DFT results

Task: estimate the HSE06 + Boltzmann transport with a constant mean free path result for Pt2Si3 (space group P63/mmc) (r2SCAN structure) (remark: the same calculation in r2SCAN missed its lab check).
Answer: single-band carrier concentration at 295 K from the absolute value of the mean R_H 3.77 ×10²² cm⁻³ and μ_H/λ at 295 K (mean free path λ in nm) 1.25 cm²/(V s)

Q: What does HSE give for the Sr-Co-Al compound SrCo2Al9 (space group #191) (r2SCAN-relaxed structure)?
A: The ballistic conductance per unit area across the (0001) plane is 0.265 ×10¹⁵ S/m², the ballistic conductance per unit area across the (10-10) plane is 0.183 ×10¹⁵ S/m², the ballistic conductance per unit area across the (11-20) plane is 0.179 ×10¹⁵ S/m² and the ballistic conductance per unit area across the (10-11) plane is 0.260 ×10¹⁵ S/m².

Task: estimate the GGA-PBEsol result for La,Ta-codoped polar orthorhombic Hf0.5Zr0.5O2 (Pca2₁) with 6.25% La and 6.25% Ta on the cation sites ((001)-oriented film at 0% biaxial strain, single Hf14Zr14La2Ta2O64 special quasirandom structure) (remark: not checked against measurements).
Answer: mean strain-clamped static permittivity, electronic plus ionic 26.4, out-of-plane static dielectric constant at fixed strain 26.9, average high-frequency dielectric constant ε_∞ 5.37, static relative permittivity ε_r along the long axis a at constant strain 22.8, static relative permittivity ε_r along the b axis at constant strain 29.4 and static dielectric constant along the polar c axis at fixed strain 26.9

Q: What does r2SCAN+rVV10 give for a gain peak (mostly the Si-H stretch of SiH bonded to three Si) in the infrared difference spectrum (after less before, reacting groups only, field normal to the surface, 20 cm-1 line width) of the step SiH4(g) → SiH3* + H* (at two bonded surface atoms (bare Si and bare Si)) on otherwise H-covered Si(110) (1.3 nm² cell) (remark: not checked against measurements; this method's intensities are noisy on Si and Ge, and weak ones by twofold or more; the product may have lower forms)?
A: The increase in I_IR per cell, reported as one line of the same peak amplitude is 7.1 km/mol.

Q: What does r²SCAN give for an O atom (bonded to 3 In and 1 Zn; 3.17 Å from the defect) at an O vacancy holding two H (charge 0; as two H on metals; the missing O was bonded to 3 In and 1 Zn; nearest metals In at 2.1 Å, Zn at 2.1 Å, In at 2.2 Å, In at 2.6 Å and Zn at 2.9 Å) in a-InZnO (In:Zn = 1:3) (remark: not checked against measurements; a learned potential made the glass; with the core hole its sign may differ)?
A: The O 1s XPS binding energy shift (initial-state approximation) referenced to the mean of all O sites in the defect-free film is -0.15 eV and the initial-state O 1s core-level binding energy shift relative to the same atom in the defect-free structure is -0.06 eV.

Task: estimate the transition-state theory on r2SCAN+rVV10 result for the reaction Hf(NMe2)4 → Hf(NMe2)3* + NMe2* (Hf(NMe2)4 = tetrakis(dimethylamido)hafnium) on amorphous WO3 with 4.1 OH/nm² (model of the native oxide on W) (in-plane cell area 1.46 nm², pressure of the gas 10 Pa) (remark: this method missed its lab check on sticking probabilities; a lower path may exist; one patch of a glass that a learned potential made; with estimated vibrations).
Answer: log10(ν / s⁻¹) of the reaction out of the adsorbed state at 250 °C 12.2 and log10 of the first-order rate constant for reaction of the adsorbed species, in s⁻¹, at 250 °C 7.3

Task: estimate the DFT-LDA result for hexagonal wurtzite GaN having Mg on 6.25% of its cation sites and compensating vacancies on 2.08% of its N sites (zero stress, single Ga45Mg3N47 SQS, monodomain state) (remark: the same calculation in r2SCAN+rVV10 missed its lab check).
Answer: piezoelectric charge coefficient (d33) 3.3 pm/V, piezoelectric charge coefficient (d31) -1.8 pm/V, piezoelectric charge coefficient (d15) -3.9 pm/V and effective thin-film piezoelectric constant d33,f, clamped in plane, along c 2.39 pm/V

Task: estimate the PBE0-D3(BJ) result for gaseous GaMe2(dmae) (dmae: 2-dimethylaminoethoxo).
Answer: distance from the central Ga to the ligand C atom 1.966 angstrom, distance from the central Ga to the ligand O atom 1.856 angstrom, distance from the central Ga to the ligand N atom 2.161 angstrom, intrinsic atomic orbital charge on the central Ga 0.94 e and net atomic charge of the central gallium atom by Bader partitioning 1.52 e